Crystal	Symmetry	System	Method	Remark	Result
dissociative electron capture by gaseous GeH2(NH2)2 to form the GeH2(NH2)⁻ anion and neutral NH2	-	-	B2GP-PLYP-D3(BJ)//ωB97X-D3(BJ)	not checked against measurements	thermodynamic energy threshold E_thr at 0 K 2.27 eV
shorted MFM stack of CoAl(110)/o-ZrO2(001) (Pca21)/CoAl(110)	-	8 cation monolayers, single-domain state, abrupt contacts to CsCl-type CoAl strained onto the film, P defined relative to centrosymmetric cubic fluorite	r2SCAN+rVV10	not checked against measurements; the electrode is strained by up to 6.5%	out-of-plane polarisation at the film centre normalised to the bulk value 120 %
gas-phase reaction TaF2(NH2)⁻ → TaF2⁻ + NH2	-	-	ωB97M-V//ωB97X-D3(BJ)	not checked against measurements; a ground state's spin is unsure	E_diss at 0 K 3.64 eV
monoclinic HfZrO4	Pc	F-C pair (F_O–C_O), polar orthorhombic phase, Hf and Zr in alternate (001) planes, charge -3, on the O site with 2 Hf at 2.12 to 2.24 Å and 2 Zr at 2.15 to 2.26 Å and the O site with 2 Hf at 2.04 to 2.13 Å and 1 Zr at 2.17 Å, atom: Hf with 5 O at 2.08 to 2.28 Å, 1 C at 2.11 Å and 1 F at 2.43 Å, 2.1 Å from the defect	PBEsol ΔSCF on r2SCAN geometries	such values missed their lab check, which had only other elements; the frozen core may make Hf's shifts 10 to 20% too large	ΔE_B(Hf 4f) relative to the perfect crystal -1.09 eV
beta-Ga2O3	-	Se dopant on an O site (Se_O), at the 4i position with 3 Ga nearest neighbours at 1.91 Å on average	r2SCAN with HSE06 band edges	-	ZPL of the conduction-band-to-defect transition (initial charge state +2) 2.49 eV; E_rel (e⁻ capture at q = +2) 2.28 eV; avg. phonon energy (e⁻ capture at q = +2) 39 meV; lower bound on the HR factor for electron capture at charge +2 58.8; classical CC-diagram barrier to nonradiative electron trapping by a defect of charge +2 0.01 eV
single Cu adatom on fluorinated α-Al2O3(0001), with 15.3 bridging F per nm²	-	unreacted with the surface	rev-vdW-DF2	the same calculation in r2SCAN+rVV10 missed its lab check	energy required to remove the adatom from the surface to vacuum as a free atom 0.10 eV
gas-phase dissociation In(vinyl)3⁻ → In(vinyl)2⁻ + C2H3	-	-	ωB97M-V//ωB97X-D3(BJ)	not checked against measurements	E_diss at 0 K 2.06 eV
HfO2	-	recoiling O atom, monoclinic baddeleyite structure, axes a < b < c, β = 99°, bonded to 4 Hf, 192-atom cell at 0 K, kicked along [-1 0.34 0.28], 20° from pointing at a bonded neighbour, on a line that passes 0.7 Å from the Hf atom 2.0 Å ahead, one trajectory after a recoil of 29.7 eV	PBEsol on r2SCAN geometries	not checked against measurements	total formation energy of the relaxed residual defects 4.74 eV
bare Si(001)-2×1 surface with one As atom buried just below the reaction site	-	reaction SiH2Cl2(g) → SiHCl2* + H* (dissociative adsorption) at the two atoms of one dimer (bare Si and bare Si), surface cell area 2.36 nm²	HSE06-D3(BJ)//r2SCAN+rVV10	r2SCAN+rVV10 missed its lab check on barriers; its electronic state is in doubt	forward reaction barrier from the adsorbed state 0.27 eV; E_TS relative to separated reactants -0.19 eV; reverse reaction barrier 2.05 eV; E_a,overall (largest energy increase from any state to a later one) 0.27 eV
gas-phase ion-pair formation e⁻ + AlEtCl → AlEt⁺ + Cl⁻ + e⁻	-	-	ωB97M-V//ωB97X-D3(BJ)	not checked against measurements	thermodynamic energy threshold E_thr at 0 K 7.41 eV
single gas-phase pair of neutral F and Sc atoms	-	lowest electronic state found, unrestricted calculation	scalar-relativistic r2SCAN	-	number of unpaired electrons (n_α − n_β) at r = 1 Å 2; number of unpaired electrons (n_α − n_β) at r = 1.1 Å 0.00; number of unpaired electrons (n_α − n_β) at r = 1.2 Å 0.00; number of unpaired electrons (n_α − n_β) at r = 1.3 Å 0.00; number of unpaired electrons (n_α − n_β) at r = 1.4 Å 0.00; number of unpaired electrons (n_α − n_β) at r = 1.5 Å 0.00
cubic BAs	-	Mo dopant on a B site (Mo_B)	DD-RSH-CAM	-	full width at half maximum of the emission band at 300 K for electron capture at charge +1 0.20 eV